Al2SeS (P-6m2), -2.25% biaxial strain in the (0001) plane, other dimensions held by PBE+D3(BJ) → min. optical phonon freq. at Γ (imag. as negative) 25.91 1/cm, average high-frequency dielectric constant 6.682, long-wavelength index of refraction (isotropic average) 2.585, Δn (n_e − n_o) -0.331